gas-phase reaction RhCp(CO)(NCMe) → RhCp(CO) + MeCN, NCMe: acetonitrile; a collision-limit estimate on ωB97M-V//PBE0-D3(BJ) (remark: not checked against measurements; a ground state's spin is unsure); log10 of an upper bound on the high-pressure rate constant in s⁻¹ (200 °C): 4.4
the gas-phase reaction ZrCpBr3 → ZrCpBr2 + Br; a collision-limit estimate on CCSD(T)//PBE0-D3(BJ) (remark: not checked against measurements); log10 of an upper bound on the high-pressure rate constant in s⁻¹ (200 °C): -26.3; log10 of an upper bound on the high-pressure rate constant in s⁻¹ (300 °C): -18.8; log10 of an upper bound on the high-pressure rate constant in s⁻¹ (400 °C): -13.5
the gas-phase reaction Ru(iPr-amd)2(CO)2 → Ru(iPr-amd)(CO)2 + iPr-amd, iPr-amd: N,N'-diisopropylacetamidinato; a collision-limit estimate on ωB97M-V//PBE0-D3(BJ) (remark: not checked against measurements); log10 of an upper bound on the high-pressure rate constant in s⁻¹ (400 °C): -1.8
gas-phase reaction Ti(C5Me5)(OMe)3 → Ti(OMe)3 + C5Me5; a collision-limit estimate on PBE0-D3(BJ) (remark: not checked against measurements); log10 of an upper bound on the high-pressure rate constant in s⁻¹ (200 °C): -8.9; log10 of an upper bound on the high-pressure rate constant in s⁻¹ (300 °C): -3.7; log10 of an upper bound on the high-pressure rate constant in s⁻¹ (400 °C): -0.1
gas-phase reaction IrCp(CO)(SMe2) → IrCp(SMe2) + CO; a collision-limit estimate on CCSD(T)//PBE0-D3(BJ) (remark: not checked against measurements; a ground state's spin is unsure); log10 of an upper bound on the high-pressure rate constant in s⁻¹ (400 °C): -2.8
the gas-phase reaction WCl5(NH3) → WCl5 + NH3; a collision-limit estimate on ωB97M-V//PBE0-D3(BJ) (remark: not checked against measurements; spin-orbit coupling is treated only roughly); log10 of an upper bound on the high-pressure rate constant in s⁻¹ (200 °C): 4.9; log10 of an upper bound on the high-pressure rate constant in s⁻¹ (300 °C): 7.0; log10 of an upper bound on the high-pressure rate constant in s⁻¹ (400 °C): 8.5
gas-phase reaction Fe(triaz)3 → Fe(triaz)2 + triaz, triaz: 1,3-diisopropyltriazenido; a collision-limit estimate on r2SCAN-D4//PBE0-D3(BJ) (remark: not checked against measurements; the functionals disagree widely; a ground state's spin is unsure); log10 of an upper bound on the high-pressure rate constant in s⁻¹ (200 °C): 0.1
the gas-phase reaction ScCl3(py) → ScCl3 + pyridine, py: pyridine; a collision-limit estimate on PBE0-D3(BJ) (remark: not checked against measurements); log10 of an upper bound on the high-pressure rate constant in s⁻¹ (200 °C): -0.3; log10 of an upper bound on the high-pressure rate constant in s⁻¹ (300 °C): 2.9; log10 of an upper bound on the high-pressure rate constant in s⁻¹ (400 °C): 5.1
gas-phase reaction Cr(CO)5(NCMe) → Cr(CO)5 + MeCN, NCMe: acetonitrile; a collision-limit estimate on ωB97M(2)//PBE0-D3(BJ) (remark: not checked against measurements); log10 of an upper bound on the high-pressure rate constant in s⁻¹ (200 °C): 2.2; log10 of an upper bound on the high-pressure rate constant in s⁻¹ (300 °C): 5.0; log10 of an upper bound on the high-pressure rate constant in s⁻¹ (400 °C): 6.9
gas-phase reaction VCl3(SH) → VCl3 + SH; a collision-limit estimate on CCSD(T)//PBE0-D3(BJ) (remark: not checked against measurements; the program warned about an electronic state); log10 of an upper bound on the high-pressure rate constant in s⁻¹ (200 °C): -7.8; log10 of an upper bound on the high-pressure rate constant in s⁻¹ (300 °C): -3.4; log10 of an upper bound on the high-pressure rate constant in s⁻¹ (400 °C): -0.4
gas-phase reaction HfCpCl3 → HfCpCl2 + Cl; a collision-limit estimate on PBE0-D3(BJ) (remark: not checked against measurements); log10 of an upper bound on the high-pressure rate constant in s⁻¹ (200 °C): -36.5; log10 of an upper bound on the high-pressure rate constant in s⁻¹ (300 °C): -27.3; log10 of an upper bound on the high-pressure rate constant in s⁻¹ (400 °C): -20.8
gas-phase reaction Ru(CO)4(PF3) → Ru(CO)3(PF3) + CO; a collision-limit estimate on ωB97M(2)//PBE0-D3(BJ) (remark: not checked against measurements); log10 of an upper bound on the high-pressure rate constant in s⁻¹ (200 °C): 1.6
gas-phase reaction HfEt(OMe)3 → Hf(OMe)3 + Et; a collision-limit estimate on ωB97M-V//PBE0-D3(BJ) (remark: not checked against measurements); log10 of an upper bound on the high-pressure rate constant in s⁻¹ (200 °C): -13.2; log10 of an upper bound on the high-pressure rate constant in s⁻¹ (300 °C): -7.4; log10 of an upper bound on the high-pressure rate constant in s⁻¹ (400 °C): -3.3
gas-phase reaction Hf(NMe2)(OMe)3 → Hf(OMe)3 + NMe2; a collision-limit estimate on ωB97M-V//PBE0-D3(BJ) (remark: not checked against measurements); log10 of an upper bound on the high-pressure rate constant in s⁻¹ (200 °C): -21.8; log10 of an upper bound on the high-pressure rate constant in s⁻¹ (300 °C): -14.6; log10 of an upper bound on the high-pressure rate constant in s⁻¹ (400 °C): -9.5
gas-phase reaction Ti(OMe)4 → Ti(OMe)3 + OMe; a collision-limit estimate on CCSD(T)//PBE0-D3(BJ) (remark: not checked against measurements); log10 of an upper bound on the high-pressure rate constant in s⁻¹ (200 °C): -24.2; log10 of an upper bound on the high-pressure rate constant in s⁻¹ (300 °C): -16.5; log10 of an upper bound on the high-pressure rate constant in s⁻¹ (400 °C): -11.1
gas-phase reaction Al(Me-amd)3 → Al(Me-amd)2 + Me-amd, Me-amd: N,N'-dimethylacetamidinato; a collision-limit estimate on ωB97M-V//PBE0-D3(BJ) (remark: not checked against measurements); log10 of an upper bound on the high-pressure rate constant in s⁻¹ (200 °C): -31.3; log10 of an upper bound on the high-pressure rate constant in s⁻¹ (300 °C): -22.1; log10 of an upper bound on the high-pressure rate constant in s⁻¹ (400 °C): -15.6